First-principles data

| Compound | Space group | Functional | Remark | Energy of mixing from Ba2LuAsO6 and Sr2LuAsO6 in the Fm-3m structure [meV/atom] |
|---|---|---|---|---|
| AsBaLuO$_6$Sr | F-43m, cubic | WC | doubtful: it includes the strain energy of another functional's geometry | 4.689 |